Al$_{5}$Mo [P6$_{3}$22], Pt on the Al site (site 1 of 3), sublattice concentration 1/30; HSEsol; density of states within about 0.4 eV of the Fermi level 0.230 states/eV per atom
W$_{2}$VGeSi$_{5}$ [I4mm], Mo on the vanadium site, sublattice concentration 1/4; r2SCAN+SOC; density of states within about 0.4 eV of the Fermi level 0.231 states/eV per atom
AlCoPu [P$\bar{6}$2m], Sc on the Pu site, sublattice concentration 1/9; PBEsol (remark: doubtful); density of states within about 0.4 eV of the Fermi level 1.940 states/eV per atom; spin polarisation near the Fermi level 62.47 %; net spin moment of the cell 35.21 μB; largest spin moment on one atom 4.455 μB
famatinite-type Cu$_{3}$AsSe$_{4}$, Br on the Se site, sublattice concentration 1/16; r²SCAN; density of states within about 0.4 eV of the Fermi level 0.394 states/eV per atom
YCu2Al3 [P6/mmm], Hf substituting for Y, 1 in 6; r²SCAN; density of states within about 0.4 eV of the Fermi level 0.266 states/eV per atom
TiCu2Al [Fm-3m], Zn substituting for Al, 1 in 8; HISS; density of states within about 0.4 eV of the Fermi level 0.294 states/eV per atom
Hf2Zr2S5Te3, sheet; r2SCAN+rVV10; density of states within about 0.4 eV of the Fermi level 0.135 states/eV per atom
MoW$_{3}$Ge$_{2}$Si$_{6}$ [C2/m], As on the Si site (next to 3 Mo, 5 Si and 2 W), sublattice concentration 1/18; HSE06; density of states within about 0.4 eV of the Fermi level 0.121 states/eV per atom
PdAl3 [Pnma], neutral Al vacancy (site 2 of 2), 32-atom cell; SCAN+rVV10; density of states within about 0.4 eV of the Fermi level 0.300 states/eV per atom
WV$_{9}$ [P2$_{1}$/m]; r²SCAN; density of states within about 0.4 eV of the Fermi level 1.447 states/eV per atom
NiCoCa$_{2}$N$_{2}$ [P4$_{2}$/mnm], P on the N site, sublattice concentration 1/8; PBEsol; density of states within about 0.4 eV of the Fermi level 0.516 states/eV per atom; spin polarisation near the Fermi level -3.77 %; net spin moment of the cell 2.482 μB; largest spin moment on one atom 0.881 μB
SnAg$_{3}$ [I4/mmm]; PBEsol; density of states within about 0.4 eV of the Fermi level 0.286 states/eV per atom
Mg2Au9 [P-1]; PBEsol; density of states within about 0.4 eV of the Fermi level 0.272 states/eV per atom
L12 AuCu3 [Pm-3m], Pt substituting for Cu, 1 in 24; PBEsol; density of states within about 0.4 eV of the Fermi level 0.298 states/eV per atom
Al$_{2}$PdPt$_{8}$ [P$\bar{1}$], neutral missing Al atom, 33-atom host supercell; r2SCAN+rVV10; density of states within about 0.4 eV of the Fermi level 0.741 states/eV per atom
Sn4Ge5Si7 [Cm], Pb substituting for Si (site 1 of 7), 1 in 14; r2SCAN+rVV10; density of states within about 0.4 eV of the Fermi level 0.073 states/eV per atom